First-principles data

At the r2SCAN+rVV10 with HSE06 band edges level, O replacing P in In<sub>4</sub>AsP<sub>3</sub> in Amm2, no. 38 (4d position, fractional coordinates 0, 0.25, 0.62, optimal growth conditions for forming this defect) shows a formation energy for E<sub>F</sub> in the middle of the band gap of 1.50 eV. At the r2SCAN+rVV10 with HSE06 band edges level, interstitial Se in BaIn2Se4 in Fddd (in the growth that favours it most) shows a formation energy for E<sub>F</sub> in the middle of the band gap of 0.63 eV. According to r2SCAN with HSE06 band edges, a vacant Cu site in CuGaSeS in I2<sub>1</sub>2<sub>1</sub>2<sub>1</sub>, no. 24 (at the chemical potential limit most favorable to the defect) has a formation energy for E<sub>F</sub> in the middle of the band gap of -0.25 eV. At the r2SCAN+rVV10 with HSE06 band edges level, a vacant Se site in YSbSe<sub>3</sub> in P2<sub>1</sub>/m, no. 11 (lattice site 2e (0.42, 0.25, 0.34), growth environment where the defect forms most readily) (remark: further charges may be stable) shows a formation energy for E<sub>F</sub> in the middle of the band gap of 1.93 eV. According to r2SCAN+rVV10 with HSE06 band edges, a vacant Sn site in K<sub>3</sub>PaSn<sub>2</sub>S<sub>6</sub> (potassium protactinium tin sulfide) in C2/m, no. 12 (at the chemical potential limit most favorable to the defect) has a formation energy for E<sub>F</sub> in the middle of the band gap of 0.04 eV. At the r2SCAN with HSE06 band edges level, Co replacing Al in CdAl<sub>4</sub>As<sub>4</sub>Se in R3m, no. 160 (3a (0, 0, 0.4), allowed μ<sub>i</sub> giving the lowest defect ΔH<sub>f</sub>) shows a formation energy for E<sub>F</sub> in the middle of the band gap of 1.34 eV. According to r2SCAN with HSE06 band edges, N on Se's site in RuMo2Se4 in P-1 (site 2i at 0.37 0.63 0.27, in the growth that favours it most) (remark: further charges may be stable) has a formation energy for E<sub>F</sub> in the middle of the band gap of 2.09 eV. At the r2SCAN+rVV10 with HSE06 band edges level, N replacing Se in Sn<sub>3</sub>TeSe<sub>8</sub> in R-3m, no. 166 (lattice site 18h, frac. coords 0.16 0.84 0.08, in the growth limit where the defect forms most readily) (remark: further charges may be stable) shows a formation energy for E<sub>F</sub> in the middle of the band gap of 3.49 eV.